Calculated properties

Bi2ClF5 [#71] | r2SCAN with spin–orbit coupling | valence-band spin-splitting energy 0.00 meV | linear-in-k valence-band spin-splitting parameter 0.00 eV Å | CB spin splitting 0.00 meV | conduction-band spin-splitting coefficient α 0.00 eV Å